Within r2SCAN meta-GGA, the (101) surface of Nb5W4Mo in P4/mmm (6.3 Å film) is found to have an average nearest-neighbor distance of 2.649 Å, a geometric slab thickness excluding atomic radii of 5.294 Å and a shortest interatomic distance of 2.531 Å.

The (010) surface of PtGeSb in P2_1/c (9.7 Å thin film) was studied in r2SCAN meta-GGA, where its average nearest-neighbor distance equals 2.512 Å, its geometric slab thickness excluding atomic radii equals 8.402 Å and its shortest interatomic distance equals 2.401 Å.

Within r2SCAN meta-GGA, the (110) surface of Mg4ZnSn3 in P4/mmm (11.3 Å film) is found to have an average nearest-neighbor distance of 3.014 Å, a geometric slab thickness excluding atomic radii of 9.633 Å and a shortest interatomic distance of 2.799 Å.

Within r2SCAN meta-GGA, the (100) surface of NiSrSi3 in I4mm (10.4 Å thin film) is found to have an average nearest-neighbor distance of 2.465 Å, a geometric slab thickness excluding atomic radii of 8.569 Å and a shortest interatomic distance of 2.216 Å.

Within r2SCAN meta-GGA, the (100) surface of Co5Ti in Cmmm (5.2 Å thin film) (remark: doubtful) is found to have an average nearest-neighbor distance of 2.456 Å, a geometric slab thickness excluding atomic radii of 3.693 Å and a shortest interatomic distance of 2.398 Å.

A two-dimensional crystal of CaGe2As2 in R-3m (1-layer slab) was studied in r²SCAN+rVV10, where its average nearest-neighbor distance equals 2.649 Å, its separation of the outermost nuclei along the surface normal equals 6.482 Å and its lattice parameter along the a axis equals 3.851 Å.

Within DFT (PBEsol), the (100) surface of Ru2PrP2 in I4/mmm (6.0 Å thin film) is found to have an average nearest-neighbor distance of 2.432 Å, a geometric slab thickness excluding atomic radii of 4.393 Å and a shortest interatomic distance of 2.249 Å.

The (010) surface of Ti5ZrC6 in C2/m (4.6 Å thin film) was studied in r2SCAN meta-GGA, where its average nearest-neighbor distance equals 2.143 Å, its geometric slab thickness excluding atomic radii equals 3.154 Å and its shortest interatomic distance equals 2.107 Å.

Within HSE06 hybrid DFT, the (010) surface of ordered Cd0.25Zn0.75Te in Cm (6.5 Å thin film) is found to have an average nearest-neighbor distance of 2.636 Å, a geometric slab thickness excluding atomic radii of 4.919 Å and a shortest interatomic distance of 2.589 Å.

Within r2SCAN meta-GGA, the (10-10) surface of Cu4ScLa in P6/mmm (14.6 Å thin film) is found to have an average nearest-neighbor distance of 2.577 Å, a geometric slab thickness excluding atomic radii of 13.21 Å and a shortest interatomic distance of 2.376 Å.

The (100) surface of Ni8Pt in I4/mmm (7.5 Å thin film) was studied in DFT (PBEsol), where its average nearest-neighbor distance equals 2.388 Å, its geometric slab thickness excluding atomic radii equals 6.043 Å and its shortest interatomic distance equals 2.340 Å.

The (001) surface of Ag5Pt7 in C2/m (6.9 Å thin film) was studied in r2SCAN meta-GGA, where its average nearest-neighbor distance equals 2.789 Å, its geometric slab thickness excluding atomic radii equals 5.086 Å and its shortest interatomic distance equals 2.779 Å.

The (110) surface of Ru2ZrSc in Fm-3m (4.5 Å thin film) was studied in r2SCAN meta-GGA, where its average nearest-neighbor distance equals 2.632 Å, its geometric slab thickness excluding atomic radii equals 2.474 Å and its shortest interatomic distance equals 2.605 Å.

Within r2SCAN meta-GGA, the (110) surface of RuIr5 in P4/mmm (3.8 Å film) is found to have an average nearest-neighbor distance of 2.559 Å, a geometric slab thickness excluding atomic radii of 1.752 Å and a shortest interatomic distance of 2.535 Å.

The (11-20) surface of La2NiCuGe2 in P-6m2 (6.2 Å film) was studied in r2SCAN meta-GGA, where its average nearest-neighbor distance equals 2.569 Å, its geometric slab thickness excluding atomic radii equals 4.390 Å and its shortest interatomic distance equals 2.331 Å.

Within r2SCAN meta-GGA, the (110) surface of Ru3Ti2Zr in P4/mmm (6.6 Å thin film) is found to have an average nearest-neighbor distance of 2.622 Å, a geometric slab thickness excluding atomic radii of 4.794 Å and a shortest interatomic distance of 2.560 Å.

Within DFT (PBEsol), the (001) surface of PtSbSe in P2_13 (12.7 Å thin film) is found to have an average nearest-neighbor distance of 2.580 Å, a geometric slab thickness excluding atomic radii of 11.18 Å and a shortest interatomic distance of 2.520 Å.

Within DFT (PBEsol), the (11-20) surface of PtSeTe in P3m1 (5.9 Å thin film) is found to have an average nearest-neighbor distance of 2.510 Å, a geometric slab thickness excluding atomic radii of 3.738 Å and a shortest interatomic distance of 2.427 Å.

Within r2SCAN meta-GGA, the (110) surface of TaAuAg in P4/nmm (8.1 Å film) is found to have an average nearest-neighbor distance of 2.834 Å, a geometric slab thickness excluding atomic radii of 6.205 Å and a shortest interatomic distance of 2.785 Å.

The (100) surface of Mo2Ti2N3 in I4/mmm (6.3 Å thin film) was studied in r2SCAN meta-GGA, where its average nearest-neighbor distance equals 2.039 Å, its geometric slab thickness excluding atomic radii equals 4.424 Å and its shortest interatomic distance equals 1.974 Å.

The (110) surface of caesium hexachloroosmate in Fm-3m (10.8 Å thin film) was studied in r2SCAN meta-GGA, where its average nearest-neighbor distance equals 2.619 Å, its geometric slab thickness excluding atomic radii equals 10.55 Å and its shortest interatomic distance equals 2.322 Å.

The (110) surface of AlIrZrMg in F-43m (4.5 Å thin film) was studied in r2SCAN meta-GGA, where its average nearest-neighbor distance equals 2.551 Å, its geometric slab thickness excluding atomic radii equals 3.344 Å and its shortest interatomic distance equals 2.445 Å.

Within r2SCAN meta-GGA, the (10-10) surface of Mo3V3Si2 in R32 (7.8 Å thin film) is found to have an average nearest-neighbor distance of 2.421 Å, a geometric slab thickness excluding atomic radii of 6.375 Å and a shortest interatomic distance of 2.314 Å.

Within r²SCAN+D3(BJ), a two-dimensional crystal of NbHf2Te2 in I4/mmm (2L) is found to have an average nearest-neighbor distance of 2.938 Å, a separation of the outermost nuclei along the surface normal of 14.96 Å and a mean spacing of neighbouring layers of 8.998 Å.